First-principles data

a-Si3N4 [4.3 NH2 + 4.3 NH per nm²] in comparison with a-SiO2 [4.1 OH per nm²], initial uptake of tricarbonyl(trimethylenemethane)ruthenium after the inhibitor butanal (100 Pa; a layer with a one-molecule gap in each cell wherever it stays), precursor at 10 Pa | transition-state theory on rev-vdW-DF2//r2SCAN+rVV10 (no better than guessing on published processes) (remark: this method missed its lab check on sticking probabilities; first steps on ideal surfaces, not a film's selectivity; one patch of a glass that a learned potential made; the limits are for a further step that takes 1 s or no time; the reference surface relaxed to a lower form; the slab has a lower form; this approach missed its lab check on selectivity) | lower limit of the base-10 logarithm of the rate of uptake on Si3N4 relative to that on SiO2 at 150 °C -6.4 | lower limit of the base-10 logarithm of the rate of uptake on Si3N4 relative to that on SiO2 at 250 °C -6.5 | lower limit of the base-10 logarithm of the rate of uptake on Si3N4 relative to that on SiO2 at 350 °C -5.2 | log10 of the Si3N4/SiO2 uptake rate ratio, upper limit, at 150 °C -1.2 | log10 of the Si3N4/SiO2 uptake rate ratio, upper limit, at 250 °C 1.4 | log10 of the Si3N4/SiO2 uptake rate ratio, upper limit, at 350 °C 3.4